First-principles data

r²SCAN+rVV10 gives Sn<sub>4</sub>SbTe<sub>3</sub> in I4/mmm, #139 a formation energy from the elements of -0.2 eV/atom.

In experiments on Ga2S3 (Cc), the formation enthalpy is -516.3 kJ/mol (298 K). r²SCAN+rVV10 gives Ga<sub>2</sub>S<sub>3</sub> in P-3m1, #164 a formation energy from the elements of -0.7 eV/atom.

HSEsol predicts that CaMg<sub>3</sub>Zn<sub>12</sub>Te<sub>16</sub> in I-4m2, #119 has a formation energy from the elements of -0.7 eV/atom.

r2SCAN gives SmMgAu in P-62m, #189 a formation energy from the elements of -0.7 eV/atom.

r2SCAN predicts that Ti<sub>2</sub>CO in R-3m, #166 has a formation energy from the elements of -2.0 eV/atom.

As measured, Cu3As (phase not stated) has a formation enthalpy of -11.715 kJ/mol (298.15 K). r2SCAN predicts that Cu3As in P63/mmc has a formation energy from the elements of 0.1 eV/atom.

r2SCAN gives ZnGeTeO<sub>6</sub> in P312, #149 a formation energy from the elements of -1.4 eV/atom.

r²SCAN+rVV10 predicts that MnIrO<sub>4</sub> in I4<sub>1</sub>md, #109 has a formation energy from the elements of -1.5 eV/atom.

r2SCAN gives chalcopyrite-type CuPN<sub>2</sub> a formation energy from the elements of -0.3 eV/atom.

r2SCAN gives Cs<sub>3</sub>Ca<sub>2</sub>F<sub>7</sub> in I4/mmm, #139 a formation energy from the elements of -3.6 eV/atom.

r2SCAN predicts that Rh5Ir3 in P4/mmm has a formation energy from the elements of 0.0 eV/atom.

r2SCAN gives Er<sub>3</sub>Ni<sub>6</sub>Si<sub>2</sub> in Im-3m, #229 a formation energy from the elements of -0.7 eV/atom.

r2SCAN gives BaIr in R-3m a formation energy from the elements of -0.3 eV/atom.

r2SCAN gives La<sub>3</sub>FeO<sub>6</sub> in Cmc2<sub>1</sub>, #36 a formation energy from the elements of -3.2 eV/atom.

r2SCAN gives LiCu<sub>6</sub>Al<sub>3</sub> in P2<sub>1</sub>/m, #11 a formation energy from the elements of -0.2 eV/atom.

r2SCAN predicts that ordered Zr<sub>0.5</sub>Ti<sub>0.5</sub>Mn<sub>2</sub> in C2/m, #12 has a formation energy from the elements of -0.1 eV/atom.

r2SCAN gives LuMn<sub>2</sub>Ge<sub>2</sub> in I4/mmm, #139 a formation energy from the elements of -0.5 eV/atom.

r2SCAN gives V<sub>4</sub>CrRu in Cmmm, #65 a formation energy from the elements of -0.2 eV/atom.

r²SCAN+rVV10 predicts that Pb3Te4 in R-3m has a formation energy from the elements of -0.3 eV/atom.

r2SCAN predicts that CuPdTe<sub>4</sub> in P2/m, #10 has a formation energy from the elements of -0.2 eV/atom.

r2SCAN predicts that MgAg7Zn4 in P-1 has a formation energy from the elements of -0.1 eV/atom.

r2SCAN gives ordered InTe<sub>0.5</sub>Se<sub>0.5</sub> in Pm, #6 a formation energy from the elements of -0.6 eV/atom.

r²SCAN+rVV10 predicts that Ti2Ni3Ir3 in P4mm has a formation energy from the elements of -0.6 eV/atom.

HSE06 gives ordered Ga<sub>0.75</sub>Al<sub>0.25</sub>P in I-42m, #121 a formation energy from the elements of -0.6 eV/atom.